Computed values

Formula & System & Functional & Remark & Bond length averaged over the stretching bonds [Å] \\
\hline
adsorbate-free Si(100) with tilted dimers in a p(2×2) arrangement & band of the antisymmetric C-H stretch of CH3 bonded to C (mixed with the antisymmetric C-H stretch of CH3 bonded to N; 8 modes per cell) at the reacting site after the step Hf(NEtMe)4 → Hf(NEtMe)3* + NEtMe*, 1.2 nm² cell & rev-vdW-DF2 & the product may have lower forms & 1.102 \\
(101)-oriented alpha-cristobalite SiO2 with 4.9 Q3 Si-OH surface sites per nm² & band of the antisymmetric C-H stretch of CH3 bonded to N (the lower in wavenumber of 2 such; 2 modes per cell) at the reacting site after the step O-H* + SiMe2(NMe2)2 → O-SiMe2(NMe2)* + HNMe2, 1.6 nm² cell & rev-vdW-DF2 & the product may have lower forms & 1.105 \\
a-Si3N4 surface (4.3 NH2 nm⁻², 4.3 NH nm⁻²) & band of the antisymmetric N-H stretch of NH2 bonded to Si (the lower in wavenumber of 2 such; 2 modes per cell), 1.2 nm² cell & rev-vdW-DF2 & one small patch, and a learned potential made the glass & 1.024 \\